o-HfO2 (#29), scandium–titanium defect pair (Sc_{Hf}–Ti_{Hf}), charge 0, spin 1/2, about C1 symmetry, nucleus: O with 1 Ti at 2.03 Å, 1 Hf at 2.30 Å and 1 Sc at 2.38 Å, with the most spin
functional: PBEsol on HSE06 geometries
remark: a lower, rearranged state exists; the electron may be partly the host's own
a_iso(¹⁷O): -24.0 MHz
¹⁷O anisotropic HFCC A_aniso (A∥ = A_iso + 2A_aniso): -86.6 MHz
nuclear quadrupole coupling constant of ¹⁷O: -8.30 MHz
net unpaired spin inside the atomic Voronoi polyhedron: 0.588 electrons